## HfO5W in Pmc2_1, neutral antisite tungsten on the hafnium sublattice (WHf), relative to the pure elements, supercell of 28 atoms
r²SCAN results
remark: doubtful: it includes the strain energy of another functional's geometry
formation enthalpy: 5.77 eV